Computed values

compound, space group, system, theory, remark, calculated band gap Eg [eV]
K2NaAg3Sb2, R-3m, -, r2SCAN+D3(BJ)-ATM, -, 1.28
In3AlP3As, Amm2, -, HISS+SOC, -, 2.14
tetragonal K2TlVSe4, "I-42m, no. 121", -1% uniaxial strain along [001], DD-PBE0, -, 2.47
In2Ga3P3Te3, Pmm2, -, HISS, doubtful, 0.54